## Hf2CN4 (P-3m1, trigonal)
DFT (LDA) results
computed minimum direct energy gap: 2.661 eV

## ordered Mg0.5Cd0.5Se (R3m, rhombohedral)
GAM results
computed minimum direct energy gap: 1.248 eV